Calculated properties

Calculations on P42/nmc-phase ZrO₂ (tetragonal) (clamped to the polar phase's (011) plane at 0% biaxial strain, in its own lowest orientation) with r2SCAN+rVV10 (remark: this method missed its lab check) yield a ΔE relative to the polar Pca2_1 film of 32.1 meV per formula unit.

Calculations on the antipolar Pbca phase of Hf₀.₅Zr₀.₅O₂ with Y substituted on 12.5% of the cation sites and 3.12% of the O sites vacant for charge compensation (clamped to the polar phase's (111) plane at -2% biaxial strain, in its own lowest orientation, one quasi-random Hf14Zr14Y4O62 cell) with HSE06 on r2SCAN+rVV10 geometries (remark: not checked against measurements) yield a ΔE relative to the polar Pca2_1 film of 7.8 meV per formula unit.

With DFT-r2SCAN, we obtain for the antipolar Pbca phase of HfO₂ with Sr substituted on 3.12% of the cation sites and 1.56% of the O sites vacant for charge compensation (clamped to the polar phase's (001) plane at +2% biaxial strain, in its own lowest orientation, one quasi-random Hf31SrO63 cell) (remark: not checked against measurements) a ΔE relative to the polar Pca2_1 film of -27.6 meV per formula unit.

With HSE06 on r2SCAN+rVV10 geometries, we obtain for antipolar orthorhombic (Pbca) HfO2 with Y on 6.25% of the cation sites and compensating vacancies on 1.56% of the O sites (clamped to the polar phase's (001) plane at -1% biaxial strain, in its own lowest orientation, one quasi-random Hf30Y2O63 cell) (remark: not checked against measurements) a ΔE relative to the polar Pca2_1 film of -14.3 meV per formula unit.

With DFT (LDA), we obtain for O-deficient t-HfO₂ (P42/nmc) with 3.12% of O sites vacant and uncompensated (clamped to the polar phase's (001) plane at -2% biaxial strain, in its own lowest orientation, Hf32O62 cell) (remark: the same calculation in r2SCAN+rVV10 missed its lab check) a ΔE relative to the polar Pca2_1 film of 53.7 meV per formula unit.

Calculations on oxygen-deficient m-Hf₀.₅Zr₀.₅O₂, S.G. P21/c, 1.56% of the oxygen sublattice vacant without charge compensation (clamped to the polar phase's (111) plane at -2% biaxial strain, in its own lowest orientation, one quasi-random Hf16Zr16O63 cell) with r2SCAN+rVV10 (remark: not checked against measurements; the monoclinic phase is strongly distorted) yield a ΔE relative to the polar Pca2_1 film of 16.5 meV per formula unit.

With r2SCAN+rVV10, we obtain for polar orthorhombic (Pca21) Hf₀.₅Zr₀.₅O₂ with Ba on 3.12% of the cation sites and compensating vacancies on 1.56% of the O sites (clamped to the polar phase's (001) plane at 0% biaxial strain, in its own lowest orientation, one quasi-random Zr16Hf15BaO63 cell) (remark: not checked against measurements) a ΔE relative to the polar Pca2_1 film of 0.0 meV per formula unit.

Calculations on polar orthorhombic (Pca21) Hf₀.₅Zr₀.₅O₂ with Gd on 6.25% of the cation sites and compensating vacancies on 1.56% of the O sites (clamped to the polar phase's (001) plane at +2% biaxial strain, in its own lowest orientation, one quasi-random Hf15Zr15Gd2O63 cell) with DFT-PBEsol (remark: not checked against measurements) yield a ΔE relative to the polar Pca2_1 film of -13.4 meV per formula unit.

With HSE06 on r2SCAN+rVV10 geometries, we obtain for polar orthorhombic (Pca21) Hf₀.₅Zr₀.₅O₂ with Sr on 3.12% of the cation sites and compensating vacancies on 1.56% of the O sites (clamped to the polar phase's (111) plane at -1% biaxial strain, in its own lowest orientation, one quasi-random Zr16Hf15SrO63 cell) (remark: not checked against measurements) a ΔE relative to the polar Pca2_1 film of 0.0 meV per formula unit.

With DFT-PBEsol, we obtain for Sn-doped antipolar orthorhombic Pbca HfO₂ with 6.25% of the cation sites occupied by Sn (clamped to the polar phase's (001) plane at +2% biaxial strain, in its own lowest orientation, one quasi-random Hf30Sn2O64 cell) (remark: not checked against measurements) a ΔE relative to the polar Pca2_1 film of -18.1 meV per formula unit.

Calculations on t-phase Hf₀.₅Zr₀.₅O₂ (P42/nmc) with 3.12% Zn (cation-site basis) and 1.56% compensating O vacancies (O-site basis) (clamped to the polar phase's (001) plane at +2% biaxial strain, in its own lowest orientation, one quasi-random Zr16Hf15ZnO63 cell) with r2SCAN+rVV10 (remark: this method missed its lab check; the tetragonal cell is distorted, and is tetragonal only on average) yield a ΔE relative to the polar Pca2_1 film of 36.7 meV per formula unit.

With HSE06 on r2SCAN+rVV10 geometries, we obtain for t-phase HfO₂ (P42/nmc) with 12.5% Al (cation-site basis) and 3.12% compensating O vacancies (O-site basis) (clamped to the polar phase's (001) plane at 0% biaxial strain, in its own lowest orientation, one quasi-random Hf28Al4O62 cell) (remark: the same calculation in r2SCAN+rVV10 missed its lab check; a more distorted form of the stress-free polar phase is lower; the tetragonal cell is distorted, and is tetragonal only on average) a ΔE relative to the polar Pca2_1 film of -45.8 meV per formula unit.

With r2SCAN+rVV10, we obtain for tetragonal (P42/nmc) ZrO2 with In on 6.25% of the cation sites and compensating vacancies on 1.56% of the O sites (clamped to the polar phase's (001) plane at -2% biaxial strain, in its own lowest orientation, one quasi-random Zr30In2O63 cell) (remark: this method missed its lab check) a ΔE relative to the polar Pca2_1 film of 1.5 meV per formula unit.

With HSE06 on r2SCAN+rVV10 geometries, we obtain for polar orthorhombic (Pca21) HfO2 with Ce on 6.25% of the cation sites (clamped to the polar phase's (001) plane at +1% biaxial strain, in its own lowest orientation, one quasi-random Hf30Ce2O64 cell) (remark: not checked against measurements) a ΔE relative to the polar Pca2_1 film of -3.0 meV per formula unit.

With DFT-r2SCAN, we obtain for t-phase ZrO₂ (P42/nmc) with 12.5% Sc (cation-site basis) and 3.12% compensating O vacancies (O-site basis) (clamped to the polar phase's (001) plane at 0% biaxial strain, in its own lowest orientation, one quasi-random Zr28Sc4O62 cell) (remark: the same calculation in r2SCAN+rVV10 missed its lab check) a ΔE relative to the polar Pca2_1 film of -2.0 meV per formula unit.

With DFT-PBEsol, we obtain for Al/Ta co-doped tetragonal HfO₂ (P42/nmc) with 6.25% Al and 6.25% Ta on the cation sites (clamped to the polar phase's (001) plane at -2% biaxial strain, in its own lowest orientation, one quasi-random Hf28Al2Ta2O64 cell) (remark: the same calculation in r2SCAN+rVV10 missed its lab check; the tetragonal cell is distorted, and is tetragonal only on average) a ΔE relative to the polar Pca2_1 film of 17.0 meV per formula unit.

Calculations on polar orthorhombic (Pca21) Hf0.5Zr0.5O2 with uncompensated vacancies on 3.12% of the O sites (clamped to the polar phase's (111) plane at +2% biaxial strain, in its own lowest orientation, one quasi-random Hf16Zr16O62 cell) with HSE06 on r2SCAN+rVV10 geometries (remark: not checked against measurements) yield a ΔE relative to the polar Pca2_1 film of 0.0 meV per formula unit.

With r2SCAN+rVV10, we obtain for orthorhombic antipolar ZrO₂ (space group No. 61, Pbca) containing yttrium on 6.25% and niobium on 6.25% of its cation sites (clamped to the polar phase's (001) plane at +2% biaxial strain, in its own lowest orientation, one quasi-random Zr28Y2Nb2O64 cell) (remark: not checked against measurements) a ΔE relative to the polar Pca2_1 film of -16.0 meV per formula unit.

Calculations on the antipolar Pbca phase of HfO₂ with Gd substituted on 12.5% of the cation sites and 3.12% of the O sites vacant for charge compensation (clamped to the polar phase's (111) plane at +2% biaxial strain, in its own lowest orientation, one quasi-random Hf28Gd4O62 cell) with HSE06 on r2SCAN+rVV10 geometries (remark: not checked against measurements) yield a ΔE relative to the polar Pca2_1 film of -8.9 meV per formula unit.

Calculations on monoclinic (P21/c) ZrO2 with Ti on 12.5% of the cation sites (clamped to the polar phase's (001) plane at +2% biaxial strain, in its own lowest orientation, one quasi-random Zr28Ti4O64 cell) with HSE06 on r2SCAN+rVV10 geometries (remark: not checked against measurements) yield a ΔE relative to the polar Pca2_1 film of -78.4 meV per formula unit.

With r2SCAN+rVV10, we obtain for Al/Ta co-doped tetragonal Hf₀.₅Zr₀.₅O₂ (P42/nmc) with 6.25% Al and 6.25% Ta on the cation sites (clamped to the polar phase's (001) plane at 0% biaxial strain, in its own lowest orientation, one quasi-random Hf14Zr14Al2Ta2O64 cell) (remark: this method missed its lab check; the tetragonal cell is distorted, and is tetragonal only on average) a ΔE relative to the polar Pca2_1 film of 20.1 meV per formula unit.

With DFT (LDA), we obtain for t-phase ZrO₂ (P42/nmc) with 6.25% Er (cation-site basis) and 1.56% compensating O vacancies (O-site basis) (clamped to the polar phase's (111) plane at +2% biaxial strain, in its own lowest orientation, one quasi-random Zr30Er2O63 cell) (remark: the same calculation in r2SCAN+rVV10 missed its lab check; the tetragonal cell is distorted, and is tetragonal only on average) a ΔE relative to the polar Pca2_1 film of -18.5 meV per formula unit.

Calculations on Hf₀.₅Zr₀.₅O₂ with the monoclinic P21/c structure, Ca acceptors on 6.25% of the cation sublattice, O-site vacancies (3.12%) providing charge compensation (clamped to the polar phase's (111) plane at +2% biaxial strain, in its own lowest orientation, one quasi-random Hf15Zr15Ca2O62 cell) with DFT-r2SCAN (remark: not checked against measurements) yield a ΔE relative to the polar Pca2_1 film of -6.7 meV per formula unit.

Calculations on Hf₀.₅Zr₀.₅O₂ with the monoclinic P21/c structure, Er acceptors on 6.25% of the cation sublattice, O-site vacancies (1.56%) providing charge compensation (clamped to the polar phase's (111) plane at +2% biaxial strain, in its own lowest orientation, one quasi-random Hf15Zr15Er2O63 cell) with HSE06 on r2SCAN+rVV10 geometries (remark: not checked against measurements) yield a ΔE relative to the polar Pca2_1 film of 1.8 meV per formula unit.

With DFT (LDA), we obtain for the polar Pca2₁ phase of ZrO₂ with 6.25 cat.% Sn (clamped to the polar phase's (111) plane at +2% biaxial strain, in its own lowest orientation, one quasi-random Zr30Sn2O64 cell) (remark: not checked against measurements) a ΔE relative to the polar Pca2_1 film of 0.0 meV per formula unit.

With r2SCAN+rVV10, we obtain for Al,Nb-codoped polar orthorhombic HfO₂ (Pca2₁) with 6.25% Al and 6.25% Nb on the cation sites (clamped to the polar phase's (001) plane at 0% biaxial strain, in its own lowest orientation, one quasi-random Hf28Al2Nb2O64 cell) (remark: not checked against measurements) a ΔE relative to the polar Pca2_1 film of 0.0 meV per formula unit.

Calculations on La,Ta-codoped polar orthorhombic HfO₂ (Pca2₁) with 6.25% La and 6.25% Ta on the cation sites (clamped to the polar phase's (001) plane at +2% biaxial strain, in its own lowest orientation, one quasi-random Hf28La2Ta2O64 cell) with DFT-PBEsol (remark: not checked against measurements) yield a ΔE relative to the polar Pca2_1 film of -10.5 meV per formula unit.

With DFT-r2SCAN, we obtain for HfO₂ (Pbcn, SG 60) with lanthanum at 6.25% of cation sites, charge neutrality being kept by oxygen vacancies at 1.56% of oxygen sites (clamped to the polar phase's (111) plane at +2% biaxial strain, in its own lowest orientation, one quasi-random Hf30La2O63 cell) (remark: not checked against measurements) a ΔE relative to the polar Pca2_1 film of 21.1 meV per formula unit.

Calculations on monoclinic (P21/c) ZrO2 with Ga on 6.25% of the cation sites and compensating vacancies on 1.56% of the O sites (clamped to the polar phase's (111) plane at +1% biaxial strain, in its own lowest orientation, one quasi-random Zr30Ga2O63 cell) with DFT (LDA) (remark: not checked against measurements) yield a ΔE relative to the polar Pca2_1 film of 33.6 meV per formula unit.

With r2SCAN+rVV10, we obtain for ZrO₂ with the monoclinic P21/c structure, Ba acceptors on 6.25% of the cation sublattice, O-site vacancies (3.12%) providing charge compensation (clamped to the polar phase's (111) plane at -2% biaxial strain, in its own lowest orientation, one quasi-random Zr30Ba2O62 cell) (remark: not checked against measurements) a ΔE relative to the polar Pca2_1 film of 37.7 meV per formula unit.

Calculations on HfO₂ with the monoclinic P21/c structure, La acceptors on 12.5% of the cation sublattice, O-site vacancies (3.12%) providing charge compensation (clamped to the polar phase's (001) plane at +2% biaxial strain, in its own lowest orientation, one quasi-random Hf28La4O62 cell) with DFT-r2SCAN (remark: not checked against measurements; the polar phase is strongly distorted) yield a ΔE relative to the polar Pca2_1 film of -43.5 meV per formula unit.

With HSE06 on r2SCAN+rVV10 geometries, we obtain for Ce-doped tetragonal Hf₀.₅Zr₀.₅O₂ (P42/nmc) with 12.5% of the cation sites substituted (clamped to the polar phase's (001) plane at 0% biaxial strain, in its own lowest orientation, one quasi-random Hf14Zr14Ce4O64 cell) (remark: the same calculation in r2SCAN+rVV10 missed its lab check) a ΔE relative to the polar Pca2_1 film of 38.3 meV per formula unit.